Q: What does r2SCAN give for W substituting for In in rock-salt InAs [Fm-3m] (1 in 16)?
A: The cell parameter a is 5.682 Å, the mean distance between the dopant and its 6 nearest neighbours is 2.590 Å and the relative change in volume per atom is -0.126 %.